intermetallic YRh4Ga2Al (space group R-3m) was studied in PBEsol, where its E_f equals -0.8 eV atom⁻¹.
Within TPSS, ordered CdSe0.5Te0.5 (space group Pmn2_1) (remark: doubtful: it includes the strain energy of another functional's geometry) is found to have an E_f of -0.5 eV atom⁻¹.
the hafnium gallium nitride Hf2GaN (space group P6_3/mmc) was studied in r²SCAN, where its E_f equals -1.2 eV atom⁻¹.
Within r²SCAN, ordered Cs0.5K0.5NaTe (space group P2_1/m) is found to have an E_f of -1.2 eV atom⁻¹.
the cadmium tin oxide Cd2SnO4 (space group Pbam) was studied in r²SCAN, where its E_f equals -1.5 eV atom⁻¹.
Within MS0, Rb3TaS2Se2 (space group Fmm2) is found to have an E_f of -1.3 eV atom⁻¹.
Within LDA, the nickel indium bismuth antimonide Ni4In6BiSb (space group Amm2) (remark: doubtful: it includes the strain energy of another functional's geometry) is found to have an E_f of -0.1 eV atom⁻¹.
Within WC, the tantalum niobium germanide TaNb2Ge6 (space group C222) is found to have an E_f of -0.4 eV atom⁻¹.
Within MACE-MPA-0 (machine-learned potential), the barium lanthanum palladium phosphide BaLaPd2P2 (space group P-3m1) is found to have an E_f of -1.2 eV atom⁻¹.
intermetallic MnFe5Sn2 (space group Amm2) was studied in r²SCAN (remark: doubtful: it includes the strain energy of another functional's geometry), where its E_f equals 0.1 eV atom⁻¹.
the titanium copper telluride Ti6CuTe2 (space group P-62m) was studied in PBEsol, where its E_f equals -0.4 eV atom⁻¹.
Within HSE06, the hafnium titanium telluride Hf5TiTe6 (space group P-62m) is found to have an E_f of -0.8 eV atom⁻¹.